monoclinic HfO2 [P21/c], Au on Hf's site, charge -3, Au relaxed off the site, like an interstitial beside a vacancy by PBEsol → interatomic distance between Au and the 5th nearest of the oxygen atoms neighboring it or its starting position 3.10 Å, longitudinal spring constant between gold and its 5th nearest oxygen atom among the neighbors of its relaxed and initial positions 0.2 eV/Å², interatomic distance between Au and the 6th nearest of the oxygen atoms neighboring it or its starting position 3.22 Å, longitudinal spring constant between gold and its 6th nearest oxygen atom among the neighbors of its relaxed and initial positions -0.3 eV/Å², interatomic distance between Au and the 7th nearest of the oxygen atoms neighboring it or its starting position 3.52 Å, longitudinal spring constant between gold and its 7th nearest oxygen atom among the neighbors of its relaxed and initial positions -0.2 eV/Å²